DFT results

| Crystal | Theory | Remark | Result | experiment |
|---|---|---|---|---|
| Pd (111)–AlPO4 (10−12) (berlinite type) interface | r2SCAN+rVV10 with HSE06 band edges | - | electron Schottky barrier 3.70 eV | - |
| amorphous Al0.8Nb0.2O1.7 on 4H-SiC | r2SCAN with hybrid band edges | a learned potential made the glass; this method failed a lab check: barrier for electrons | electron tunneling barrier 0.542 eV | - |
| 1L BiOCl in contact with Ag (100) | r2SCAN+rVV10 with HSE06 band edges | this method failed a lab check: a barrier's change between two contacts, against spectra | electron Schottky barrier -0.473 eV | - |
| Hf2Ga deposited on In2AsP (001) | r2SCAN with HSE06 band edges | this method failed its lab check | electron Schottky barrier -0.05 eV | - |
| yellow TlI (010) with a tetragonal Ni2B (110) overlayer | r2SCAN+rVV10 with HSE06 band edges | this method failed a lab check: a barrier's change between two metals on one substrate | electron Schottky barrier 0.58 eV | - |
| orthorhombic CsPbBr3 (010) with a cubic TbHg (100) overlayer | r2SCAN+rVV10 with HSE06 band edges | this method failed a lab check: a barrier's change between two metals on one substrate; 4f levels left out | electron Schottky barrier 0.13 eV | - |
| HfSi deposited on InGaAs2 (110) | r2SCAN with HSE06 band edges | this method failed a lab check: a barrier's change between two contacts on one III–V crystal; this method failed a lab check: a barrier's change between two nitrides or other such compounds on Si or Ge | electron Schottky barrier -0.17 eV; hole Schottky barrier 0.69 eV | - |
| 1L BiOBr in contact with Ag (100) | r2SCAN+rVV10 with HSE06 band edges | this method failed a lab check: a barrier's change between two contacts, against spectra | electron Schottky barrier -0.578 eV | - |
| Fm-3m NdTe(100) on Pnma Cd2GeAs4(001) | r2SCAN+rVV10 with HSE06 band edges | this method failed a lab check: a barrier's change between two metals on one substrate; 4f levels left out | electron Schottky barrier 0.40 eV; hole Schottky barrier 0.34 eV | - |
| a-Ti0.8Si0.2O1.71N0.19–GaN interface | r2SCAN with hybrid band edges | a learned potential made the glass; this method failed a lab check: barrier for electrons | electron tunneling barrier 0.851 eV | - |
| monolayer Bi2Te3 on Ga(010) | r2SCAN+rVV10 with HSE06 band edges | this method failed a lab check: a barrier's change between two contacts, against spectra | electron Schottky barrier -0.873 eV; hole Schottky barrier 1.311 eV | - |
| P21/m NbSe3(001) on R3m GeTe(11-20) | r2SCAN+rVV10 with HSE06 band edges | this method failed a lab check: a barrier's change between two metals on one substrate | electron Schottky barrier 0.74 eV; hole Schottky barrier -0.14 eV | - |
| TiAl(101) on LiAlO2(100) (γ-LiAlO2 structure) | r2SCAN+rVV10 with HSE06 band edges | - | electron Schottky barrier 2.00 eV | - |
| Pm-3m HoRh(110) on Cmcm TlI(010) | r2SCAN+rVV10 with HSE06 band edges | this method failed a lab check: a barrier's change between two metals on one substrate; 4f levels left out | electron Schottky barrier 0.36 eV | - |
| 1L PbI2 in contact with Ta2Se | r2SCAN+rVV10 with HSE06 band edges | this method failed a lab check: a barrier's change between two contacts, against spectra | electron Schottky barrier -0.464 eV | - |
| W (110)–SiO2 (111) (α-cristobalite structure) interface | r2SCAN+rVV10 with HSE06 band edges | - | electron Schottky barrier 4.06 eV | W on SiO2 (amorphous): Schottky barrier for electrons 3.6 eV (film) |
| ErH2 on β-Ga2O3(-201) | r2SCAN with HSE06 band edges | this method failed its lab check; 4f levels left out | electron Schottky barrier -0.09 eV; hole Schottky barrier 4.28 eV | - |
| TiAl deposited on F-terminated diamond (110) | r2SCAN with HSE06 band edges | this method failed its lab check | electron Schottky barrier 1.54 eV; hole Schottky barrier 3.76 eV | - |
| Rh (001)–Si3N4 (10−10) (α-silicon nitride structure) interface | r2SCAN+rVV10 with HSE06 band edges | - | electron Schottky barrier 4.26 eV | - |
| 1L PbI2 in contact with Pt (100) | r2SCAN+rVV10 with HSE06 band edges | the sheet didn't stay whole; this method failed a lab check: a barrier's change between two contacts, against spectra | electron Schottky barrier 1.047 eV | - |
| 1L BiOI in contact with Hf (0001) | r2SCAN+rVV10 with HSE06 band edges | this method failed a lab check: a barrier's change between two contacts, against spectra | electron Schottky barrier -0.78 eV | - |
| Ag (111)–SiO2 (111) (α-cristobalite structure) interface | r2SCAN+rVV10 with HSE06 band edges | - | electron Schottky barrier 2.51 eV | Ag on SiO2 (amorphous): Schottky barrier for electrons 4.2 eV (film, SiO2 electron affinity taken as 0.9 eV, C-V) |
| orthorhombic ScAlN2 (010) [wurtzite (10-10)] with a tetragonal TaP (001) overlayer | r2SCAN+rVV10 with HSE06 band edges | this method failed a lab check: a barrier's change between two metals on one substrate | electron Schottky barrier 2.52 eV; hole Schottky barrier 1.69 eV | - |
| amorphous Sr0.6Ca0.4O1 on GaN | r2SCAN with hybrid band edges | a learned potential made the glass; this method failed a lab check: barrier for electrons | electron tunneling barrier 1.374 eV | - |
| cubic CsPbBr3 (100) with a monoclinic TiO (20-1) overlayer | r2SCAN+rVV10 with HSE06 band edges | this method failed a lab check: a barrier's change between two metals on one substrate | electron Schottky barrier 0.09 eV | - |
| Au (001)–YAlO3 (010) (orthorhombic perovskite type) interface | r2SCAN+rVV10 with HSE06 band edges | - | electron Schottky barrier 4.04 eV | - |
| orthorhombic Zn2SnO4 (010) [spinel (110)] with a tetragonal Sr2Nb5O9 (001) overlayer | r2SCAN+rVV10 with HSE06 band edges | this method failed a lab check: a barrier's change between two metals on one substrate | electron Schottky barrier 0.08 eV | - |
| a-TiO1.71N0.19–SiGe3 interface | r2SCAN with hybrid band edges | a learned potential made the glass; this method failed its lab check | electron tunneling barrier 0.751 eV | - |
| trigonal GeO2 (10-10) with a hexagonal NiSb (10-10) overlayer | r2SCAN+rVV10 with HSE06 band edges | this method failed a lab check: a barrier's change between two metals on one substrate | electron Schottky barrier 1.46 eV; hole Schottky barrier 3.97 eV | - |
| B2 TlCl (110) with a body-centered cubic Nb (110) overlayer | r2SCAN+rVV10 with HSE06 band edges | this method failed a lab check: a barrier's change between two metals on one substrate | electron Schottky barrier 0.33 eV | - |
| Zr5Pb3 deposited on AlGaAs2 (110) | r2SCAN with HSE06 band edges | this method failed its lab check | electron Schottky barrier 0.62 eV; hole Schottky barrier 1.12 eV | - |
| Fm-3m Co2FeAl(110) on P21/m Bi2In4S9(001) | r2SCAN+rVV10 with HSE06 band edges | this method failed a lab check: a barrier's change between two metals on one substrate | electron Schottky barrier 0.36 eV | - |